First-principles data

We ran PBEsol on HSE06 geometries on an N vacancy with added F (charge +2; 1.3 Å into the GaN from the interface at the Ga face (0001) of GaN; nearest its centre are F at 0.0 Å, Ga at 2.1 Å and Ga at 2.2 Å) in a stack of Al2O3 layer on the (0001) surface of GaN (remark: atoms' shifts narrowly missed their lab check; one small model of the interface; the glass has partly ordered) and found that its O 1s ΔBE due to the defect (initial state, single atom, r = 3.1 Å from the defect centre) is 0.94 eV, its change in N 1s binding energy on introducing the defect (initial-state model, 2-atom average at 3.1 Å from the defect centre) is 0.90 eV, its defect-induced initial-state N 1s binding-energy shift averaged over 3 atoms 3.2 Å from the defect center (lower-valued of 2 site types at that distance) is 0.87 eV, its initial-state contribution to the defect-induced N 1s binding-energy shift ΔEB of an individual atom 3.2 Å from the defect center (algebraically higher of 2 distinct shifts at that distance) is 0.91 eV, its N 1s ΔBE due to the defect (initial state, single atom, r = 3.3 Å from the defect centre) is 0.89 eV and its change in N 1s binding energy on introducing the defect (initial-state model, 2-atom average at 3.4 Å from the defect centre) is 0.87 eV.
We ran PBEsol on HSE06 geometries on an O vacancy (charge +2; 0.5 Å into the amorphous Al2O3 from the interface; nearest its centre are O at 1.6 Å, Al at 1.8 Å and O at 2.1 Å) in a stack of amorphous Al2O3 on amorphous SiO2 (remark: atoms' shifts narrowly missed their lab check; one small model of the interface; includes a wider rearrangement of the stack) and found that its O 1s ΔBE due to the defect (initial state, single atom, r = 1.6 Å from the defect centre) is 1.20 eV, its Al 2p ΔBE due to the defect (initial state, single atom, r = 1.8 Å from the defect centre) is 0.35 eV, its O 1s ΔBE due to the defect (initial state, single atom, r = 2.1 Å from the defect centre) is -1.23 eV, its Al 2p ΔBE due to the defect (initial state, single atom, r = 2.6 Å from the defect centre) is 0.66 eV, its O 1s ΔBE due to the defect (initial state, single atom, r = 2.7 Å from the defect centre) is 0.68 eV and its Al 2p ΔBE due to the defect (initial state, single atom, r = 2.7 Å from the defect centre) is 1.27 eV.
We ran PBEsol on HSE06 geometries on an O vacancy with added 2 H (charge +2; 1.0 Å into the amorphous Al2O3 from the interface; nearest its centre are H at 1.3 Å, O at 1.4 Å and O at 1.8 Å) in a stack of Al2O3 film on the Si(001) substrate (remark: atoms' shifts narrowly missed their lab check; one small model of the interface; includes a wider rearrangement of the stack; the passivant doesn't stay bonded at the defect) and found that its O 1s ΔBE due to the defect (initial state, single atom, r = 3.0 Å from the defect centre) is -0.88 eV, its Al 2p ΔBE due to the defect (initial state, single atom, r = 3.2 Å from the defect centre) is 1.09 eV, its O 1s ΔBE due to the defect (initial state, single atom, r = 3.4 Å from the defect centre) is 1.30 eV, its Si 2p ΔBE due to the defect (initial state, single atom, r = 3.4 Å from the defect centre) is 0.56 eV, its Si 2p ΔBE due to the defect (initial state, single atom, r = 3.5 Å from the defect centre) is -1.24 eV and its Si 2p ΔBE due to the defect (initial state, single atom, r = 3.6 Å from the defect centre) is -0.13 eV.
We ran PBEsol on HSE06 geometries on an O vacancy with added F (charge +1; 2.1 Å into the amorphous Al2O3 from the interface; nearest its centre are F at 0.0 Å, Al at 1.8 Å and Al at 2.3 Å) in a stack of a-Al2O3 on a-InGaZn4O7 (remark: atoms' shifts narrowly missed their lab check; one small model of the interface) and found that its O 1s ΔBE due to the defect (initial state, single atom, r = 3.1 Å from the defect centre) is 0.39 eV.